DFT results

Formula  System  Functional  Remark  Calculated mean Ge p-like gap-state energy above the VB edge [eV]  Calculated Ge p gap-state band bottom, measured from the valence-band maximum [eV]  Calculated E_top − E_VBM of the Ge p level in the gap [eV]  in-gap Ge p-level filling [%]  Ge site projection of the Ge p impurity level in the gap [%]
AlP (F-43m) with Ge on 6.25% of the P sites (1.5×10²¹ cm⁻³)  periodic array of neutral dopants, at the undoped r2SCAN lattice, no spin-orbit coupling  HSE06 on r²SCAN geometries  not checked against measurements; its carriers are neither clearly free nor bound; the valence band edge is ill-defined  0.08  -0.13  0.27  84  32